{"formula": "pristine Mo(110)", "case": "reaction Mo(CO)6 → Mo(CO)5* + CO* at a full inhibitor layer of butanethiol (bound by BuSH → C4H9S* + ½ H2; 5.9 per nm²), 1.54 nm² cell, gas at 10 Pa", "xc": "transition-state theory on r2SCAN+rVV10", "remark": "not checked against measurements; a higher saddle may lie on the way; from a constrained structure, not a true saddle; the inhibitors move aside, over an unknown barrier; the top may be a constrained point on the way into the layer; with estimated vibrations", "Arrhenius activation energy at 250 °C, relative to the adsorbed state [eV]": 1.61, "log10 of the first-order pre-exponential factor for reaction of the adsorbed species in s⁻¹ at 250 °C": 10.4, "log10 of the surface reaction rate constant relative to the adsorbed state, k in s⁻¹, T = 250 °C": -5.2, "log10 of the reaction probability at 250 °C": -18.9}
{"formula": "amorphous HfO2 with 6.7 OH per nm², carrying the product of MoOCl4 → MoOCl3* + Cl*", "case": "reaction MoOCl3* + H2 → MoHOCl2* + HCl, 1.19 nm² cell, gas at 10 Pa", "xc": "transition-state theory on rev-vdW-DF2//r2SCAN+rVV10", "remark": "not checked against measurements; a lower path may exist; one patch of a glass that a learned potential made; the precursor's own reaction is doubtful; the reference surface relaxed to a lower form", "Arrhenius activation energy at 250 °C, relative to the adsorbed state [eV]": 1.17, "log10 of the surface reaction rate constant relative to the adsorbed state, k in s⁻¹, T = 250 °C": -2.6, "log10 of the reaction probability at 250 °C": -14.5}
{"formula": "a-Si3N4 slab terminated by NH2 (4.3 nm⁻²) and NH (4.3 nm⁻²)", "case": "reaction N-H* + MoCl5 → N-MoCl4* + HCl at a full inhibitor layer of butanoic acid (bound by nPrCOOH + NH2* → C4H7O2* + NH3; 4.3 per nm²), less one molecule per cell,, 1.16 nm² cell, gas at 10 Pa", "xc": "transition-state theory on optB88-vdW//r2SCAN+rVV10", "remark": "not checked against measurements; from a constrained structure, not a true saddle; its edge-sharing tetrahedra may be unusually reactive; one patch of a glass that a learned potential made; the slab has a lower form; the true top may be higher; with estimated vibrations", "Arrhenius activation energy at 400 °C, relative to the adsorbed state [eV]": 1.29, "log10 of the surface reaction rate constant relative to the adsorbed state, k in s⁻¹, T = 400 °C": 3.5, "log10 of the reaction probability at 400 °C": -7.8}
{"formula": "OH-terminated amorphous SiO2 (4.1 OH nm⁻²)", "case": "reaction O-H* + Mo(PhEt)2 → O-Mo(PhEt)(PhEt·H)* (Mo(PhEt)2 = bis(ethylbenzene)molybdenum), 1.45 nm² cell, gas at 10 Pa", "xc": "transition-state theory on r2SCAN+rVV10", "remark": "this method missed its lab check on sticking probabilities; a lower path may exist; an approximate top, which may be no true saddle; one patch of a glass that a learned potential made; the slab has a lower form", "Arrhenius activation energy at 250 °C, relative to the adsorbed state [eV]": 1.12, "log10 of the first-order pre-exponential factor for reaction of the adsorbed species in s⁻¹ at 250 °C": 12.7, "log10 of the surface reaction rate constant relative to the adsorbed state, k in s⁻¹, T = 250 °C": 1.9, "log k_b (base 10, backward reaction, s⁻¹) at 250 °C": 3.8, "log10 of the forward rate per site in s⁻¹ at 250 °C, ignoring the reverse reaction": -1.8}
{"formula": "pristine W(110)", "case": "reaction HfCl4 → HfCl3* + Cl*, 1.13 nm² cell, gas at 10 Pa", "xc": "transition-state theory on optB88-vdW//r2SCAN+rVV10", "remark": "r2SCAN+rVV10 missed its lab check on sticking probabilities", "Arrhenius activation energy at 250 °C, relative to the adsorbed state [eV]": 0.26, "log10 of the surface reaction rate constant relative to the adsorbed state, k in s⁻¹, T = 250 °C": 9.7, "log10 of the forward rate per site in s⁻¹ at 250 °C, ignoring the reverse reaction": 4.1}
{"formula": "OH-terminated amorphous Al2O3 (7.2 OH nm⁻²)", "case": "reaction O-H* + SnCl4 → O-SnCl3* + HCl, 1.11 nm² cell, gas at 10 Pa", "xc": "transition-state theory on ωB97M-V//r2SCAN+rVV10", "remark": "r2SCAN+rVV10 missed its lab check on sticking probabilities; one patch of a glass that a learned potential made; other bonds change too; the products lie above the transition state; the slab has a lower form", "Arrhenius activation energy at 250 °C, relative to the adsorbed state [eV]": 0.62, "log10 of the surface reaction rate constant relative to the adsorbed state, k in s⁻¹, T = 250 °C": 5.5, "log10 of the reaction probability at 250 °C": 0.0}
{"formula": "pristine Ru(0001)", "case": "reaction Hf(NEtMe)4 → C12H31HfN4* + H* (by C-H scission; Hf(NEtMe)4 = tetrakis(ethylmethylamido)hafnium) at a full inhibitor layer of 3-hexyne (bound by hexyne → C6H9* + ½ H2; 3.2 per nm²), 1.57 nm² cell, gas at 10 Pa", "xc": "transition-state theory on optB88-vdW//r2SCAN+rVV10", "remark": "not checked against measurements; with estimated vibrations", "Arrhenius activation energy at 250 °C, relative to the adsorbed state [eV]": 1.97, "log10 of the surface reaction rate constant relative to the adsorbed state, k in s⁻¹, T = 250 °C": -9.2, "log k_b (base 10, backward reaction, s⁻¹) at 250 °C": 7.7, "log10 of the reaction probability at 250 °C": -20.5}
{"formula": "m-ZrO2(-111) hydroxylated with 4.5 bridging OH nm⁻²", "case": "reaction O-H* + Ru(EtCp)2 → O-Ru(EtCp)* + EtCpH (Ru(EtCp)2 = bis(ethylcyclopentadienyl)ruthenium) at a full inhibitor layer of butanethiol (bound by BuSH + OH* → C4H9S* + H2O; 3.0 per nm²), less one molecule per cell,, 1.33 nm² cell, gas at 10 Pa", "xc": "transition-state theory on r2SCAN+rVV10", "remark": "not checked against measurements; from a constrained structure, not a true saddle; with estimated vibrations", "Arrhenius activation energy at 250 °C, relative to the adsorbed state [eV]": 2.55, "log10 of the first-order pre-exponential factor for reaction of the adsorbed species in s⁻¹ at 250 °C": 12.5, "log10 of the surface reaction rate constant relative to the adsorbed state, k in s⁻¹, T = 250 °C": -12.0, "log10 of the reaction probability at 250 °C": -21.1}
{"formula": "amorphous TiO2 with 4.1 OH per nm²", "case": "reaction OH* + Hacac → acac* + H2O (Hacac = acetylacetone (enol)), 1.46 nm² cell, gas at 10 Pa", "xc": "transition-state theory on HSE06-D3(BJ)//r2SCAN+rVV10", "remark": "r2SCAN+rVV10 missed its lab check on sticking probabilities; one patch of a glass that a learned potential made; with estimated vibrations", "Arrhenius activation energy at 250 °C, relative to the adsorbed state [eV]": 0.05, "log10 of the surface reaction rate constant relative to the adsorbed state, k in s⁻¹, T = 250 °C": 12.4, "log k_b (base 10, backward reaction, s⁻¹) at 250 °C": 12.1, "log10 of the reaction probability at 250 °C": -1.7}
{"formula": "OH-terminated amorphous Ta2O5 (4.7 OH nm⁻²)", "case": "reaction O-H* + Ru(EtCp)2 → O-Ru(EtCp)* + EtCpH (Ru(EtCp)2 = bis(ethylcyclopentadienyl)ruthenium), 1.27 nm² cell, gas at 10 Pa", "xc": "transition-state theory on HSE06-D3(BJ)//r2SCAN+rVV10", "remark": "r2SCAN+rVV10 missed its lab check on sticking probabilities; one patch of a glass that a learned potential made; the slab has a lower form", "Arrhenius activation energy at 250 °C, relative to the adsorbed state [eV]": 1.70, "log10 of the surface reaction rate constant relative to the adsorbed state, k in s⁻¹, T = 250 °C": -4.8, "log k_b (base 10, backward reaction, s⁻¹) at 250 °C": 11.8, "log10 of the reaction probability at 250 °C": -8.1}
{"formula": "pristine Cu(111)", "case": "reaction Mo(MeCp)(CO)2(NO) → O* + C8H7MoNO2* (Mo(MeCp)(CO)2(NO) = dicarbonyl(methylcyclopentadienyl)(nitrosyl)molybdenum), 0.88 nm² cell, gas at 10 Pa", "xc": "transition-state theory on rev-vdW-DF2//r2SCAN+rVV10", "remark": "this method missed its lab check on sticking probabilities; with estimated vibrations", "Arrhenius activation energy at 250 °C, relative to the adsorbed state [eV]": 0.81, "log10 of the surface reaction rate constant relative to the adsorbed state, k in s⁻¹, T = 250 °C": 4.6, "log k_b (base 10, backward reaction, s⁻¹) at 250 °C": -3.2, "log10 of the reaction probability at 250 °C": -7.1}
{"formula": "Cu2O(100) slab with 5.6 bridge-bonded OH per nm² (native Cu oxide model)", "case": "reaction O-H* + HfCl4 → O-HfCl3* + HCl at a full inhibitor layer of aniline (bound by aniline + OH* → C6H6N* + H2O; 4.2 per nm²), less one molecule per cell,, 1.43 nm² cell, gas at 10 Pa", "xc": "transition-state theory on rev-vdW-DF2//r2SCAN+rVV10", "remark": "not checked against measurements; with estimated vibrations", "Arrhenius activation energy at 250 °C, relative to the adsorbed state [eV]": 0.71, "log10 of the surface reaction rate constant relative to the adsorbed state, k in s⁻¹, T = 250 °C": 6.2, "log k_b (base 10, backward reaction, s⁻¹) at 250 °C": 11.2, "log10 of the reaction probability at 250 °C": -1.7}
{"formula": "F-covered TiN(111) with all sites of the next N plane occupied by F", "case": "reaction F* + BuSH → SBu* + HF (BuSH = butanethiol), 0.93 nm² cell, gas at 10 Pa", "xc": "transition-state theory on optB88-vdW//r2SCAN+rVV10", "remark": "r2SCAN+rVV10 missed its lab check on sticking probabilities", "Arrhenius activation energy at 250 °C, relative to the adsorbed state [eV]": 1.73, "log10 of the surface reaction rate constant relative to the adsorbed state, k in s⁻¹, T = 250 °C": -5.6, "log k_b (base 10, backward reaction, s⁻¹) at 250 °C": -2.3, "log10 of the reaction probability at 250 °C": -18.0}